ordered Ge0.5Sn0.25Si0.25O2 (Pmmm) | PBE+D3 | electron effective mass: 0.21 m_e
Ba2Sr2Zr2SnPbO12 (P-4m2) | PBEsol | electron effective mass: 0.38 m_e
Bi2Te3 (R-3m), two-dimensional structure, 3 layers | PBE+D3(BJ) | electron effective mass: 0.08 m_e
Pb4SnTe2S3 (C2/m) | PBEsol (remark: doubtful: the gap is so narrow that the bands may be inverted) | electron effective mass: 0.11 m_e
ordered W0.5Mo0.5S1.5Se0.5 (Cm), two-dimensional structure, 1 layer | LDA | electron effective mass: 0.40 m_e
ordered Mo0.5W0.5O3 (P4mm) | r2SCAN (remark: doubtful) | electron effective mass: 0.25 m_e
ordered HfTi2Si0.5Ge0.5O8 (I222) | PBE (remark: doubtful) | electron effective mass: 0.93 m_e
ordered Ba0.5Sr0.5Hf0.5Ti0.5O3 (Pmmm) | vdW-DF-cx | electron effective mass: 0.61 m_e